The lithium interstitial paired with a carbon atom occupying an oxygen lattice site (Li(i)–C(O)) in α-quartz SiO2 (space group P3221, trigonal) was studied in hybrid DFT (HSE06) (remark: C_O–Li_i(+1) is lower with its parts further apart), where its E_bind (C(O)^{×} + Li(i)^{•} -> (C(O)-Li(i))^{•}, > 0 is attractive) equals -0.20 eV.